Computed values

A cadmium atom occupying a silicon lattice site (CdSi) in 4H-carborundum (4H, Si(h) site, charge state +1, 3 unpaired electrons) was studied in PBEsol (partly with r²SCAN force constants) + T-matrix (remark: not checked against measurements; the defect's scattering is probably a little low; a charged defect's resonance can depend on the cell's size; leaves out scattering by the defect's spin or reorientation; from a small supercell, whose images affect the defect strongly; sensitive to a small gap between the defect's levels), where its lowest resonance frequency in phonon scattering from the phase shifts, including broad resonances equals 3.7 THz.